Simulation summary

Ti4CoZn3 [P4/mmm] by r2SCAN => calculated density 6.21 g cm⁻³
O₆RhSr₂Ti [C2/m] by r2SCAN => calculated density 5.87 g cm⁻³
Si₃Y₅ [I4/mcm] by r2SCAN => calculated density 4.52 g cm⁻³ [expt.: Si3Y5 (P63/mcm): density = 4.514 g/cm³ (X-ray)]
Nb2WS6 [C2/m] by r2SCAN+rVV10 => calculated density 5.33 g cm⁻³
C₁₄H₈AuFeN₇ [C2/m] by r2SCAN+rVV10 => calculated density 2.51 g cm⁻³
Ti6CuSn2 [P-62m] by r2SCAN => calculated density 6.08 g cm⁻³
AgMnOS [P4/nmm] by r2SCAN => calculated density 5.40 g cm⁻³
Ba₂Bi₃InPt₄ [P-4m2] by r2SCAN+rVV10 => calculated density 11.7 g cm⁻³
NaO₁₃Ti₈ [P1] by r2SCAN+U => calculated density 4.00 g cm⁻³
B₅H₃O₁₁Sr₂ [C2] by r2SCAN => calculated density 3.27 g cm⁻³
lanthanum vanadite [Imma] by r2SCAN+U => calculated density 6.53 g cm⁻³
AuLaSSb [R-3m] by r2SCAN+rVV10 => calculated density 7.63 g cm⁻³